1. CaSr2BN3 (space group P4/mmm): r²SCAN (remark: doubtful: two programs disagree under PBEsol) lowest q = 0 optical phonon frequency ν_opt (minus sign if imaginary) 73.22 cm^-1
2. intermetallic MgTaNi2 (space group Fm-3m): LDA formation energy per atom -0.2 eV per atom